Computed values

We ran r²SCAN on ZnGaON (P3m1) (temperature: 300, grain: 20) and found that its lattice thermal conductivity along c at 300 K by the Boltzmann equation in r2SCAN is 63.13 W/(m K).

We ran r²SCAN on tetragonal copper mercury titanium selenide Cu2HgTiSe4 (P-42m, no. 111) (temperature: 300) and found that its lattice thermal conductivity along c at 300 K by the Boltzmann equation in r2SCAN is 1.30 W/(m K).